Simulation summary

| formula | space group | case | theory | result |
|---|---|---|---|---|
| KGeBrF2 | Cmcm | - | r2SCAN+rVV10 | net magnetic moment 0.00 μB/atom |
| MoP2Se2 | P3m1 | - | DFT-HSE06 | computed band gap 1.18 eV |
| Ca2ZnAlGe2 | P-6m2 | - | PET-OMAD, harmonic (on a structure that the potential relaxed and DFT didn't) | lowest optical phonon at Γ (negative if imaginary) by a learned potential -40 cm⁻¹; highest phonon at Γ without the LO shift by a learned potential 376 cm⁻¹; lowest phonon among the waves that double the cell (negative if imaginary) by a learned potential -52 cm⁻¹; most imaginary phonon (negative, or 0 if there is none) by a learned potential -52 cm⁻¹; top of the phonon spectrum by a learned potential 376 cm⁻¹ |
| SrBr2 | Pmn2_1 | - | r2SCAN, for one domain at 0 K | size of the longitudinal piezoelectric coefficient d along c 1.0 pC/N |
| Ca2Pd | I4/mmm | - | DFT-r2SCAN | formation energy -0.48 eV/atom |
| YPt2Be2C | I4/mmm | - | DFT-PBEsol | resistivity at 300 K of a square wire 8 nm wide 19.7 μΩ cm |
| KLi3Br4 | I-42m | - | DFT-r2SCAN | density 2.92 g/cm³; energy above competing phases 46 meV/atom; cohesive energy 3.12 eV/atom |
| ZnBe4S5 | Imm2 | temperature: 900, bands: hse06, carriers: holes, doping: 19 | phonons at Γ and the response to a field (r2SCAN) | static permittivity, as AMSET was given it 7.5; polar phonon's effective energy 66 meV |
| BaHfS3 | Pnma | - | r2SCAN+rVV10 | density-of-states mass of the electrons 0.47 mₑ; electron mass in the lightest direction 0.25 mₑ; electron mass in the heaviest direction 0.57 mₑ; electrons' distance to the next band at their edge 0.07 eV; density-of-states mass of the holes 1.96 mₑ; hole mass in the lightest direction 1.38 mₑ |
| SrTiCl6 | P1 | - | r2SCAN+rVV10 | computed band gap 2.38 eV |
| BaCd2As2 | I4/mmm | - | DFT-r2SCAN | mean electron effective mass 0.30 m_e |
| VSiB | Cmcm | - | phonons alone in r2SCAN, at 300 K | mean free path of electrons at 300 K in r2SCAN 19.4 nm |
| BaTb2MgO5 | I4/mcm | - | DFT-r2SCAN | density 7.53 g/cm³; energy above competing phases 66 meV/atom |
| Cs2C2 | Immm | - | G0W0 with spin-orbit coupling | computed band gap 5.01 eV |
| Li5Ca4MgAs5 | R3m | - | a learned potential, harmonic, on a structure that the potential relaxed and DFT didn't | lowest optical phonon at Γ (negative if imaginary) by a learned potential 58 cm⁻¹; highest phonon at Γ without the LO shift by a learned potential 448 cm⁻¹; lowest phonon among the waves that double the cell (negative if imaginary) by a learned potential -30 cm⁻¹; most imaginary phonon (negative, or 0 if there is none) by a learned potential -30 cm⁻¹; top of the phonon spectrum by a learned potential 476 cm⁻¹ |
| Cs2LiTaS4 | Fddd | - | DFT-r2SCAN | density 3.66 g/cm³; energy above competing phases -20 meV/atom; cohesive energy 4.35 eV/atom |
| half-Heusler LiZnSb | - | - | DFT-r2SCAN | net magnetic moment 0.00 μB/atom |
| WBe2B2 | P-3m1 | - | DFT-r2SCAN | net magnetic moment 0.00 μB/atom |
| CaAg5P | P4/nmm | - | DFT-r2SCAN | resistivity at 300 K of a square wire 8 nm wide in r2SCAN 27.2 μΩ cm |
| CeCr2B6 | Immm | - | DFT-r2SCAN | density 6.19 g/cm³; energy above competing phases -26 meV/atom; cohesive energy 5.93 eV/atom; states at Fermi level 0.32 per eV per atom |
| InBr | Cmcm | - | r2SCAN, of the electrons alone | birefringence 0.365; refractive index 2.730 |
| Ni7FeO8 | Fm-3m | - | harmonic phonons (r2SCAN+U, with PBEsol+U's Born charges) | lowest optical phonon at Γ (negative if imaginary) by r2SCAN+U -365 cm⁻¹; highest phonon at Γ without the LO shift by r2SCAN+U 564 cm⁻¹; lowest phonon among the waves that double the cell (negative if imaginary) by r2SCAN+U -452 cm⁻¹; most imaginary phonon (negative, or 0 if there is none) by r2SCAN+U -452 cm⁻¹; top of the phonon spectrum by r2SCAN+U 573 cm⁻¹ |
| Sc2Cr3O12 | P2_13 | - | DFT-r2SCAN | formation energy -2.41 eV/atom |
| LiBa2CuH6 | P4/mmm | - | DFT-HSE06 | volume 12.4 Å³/atom |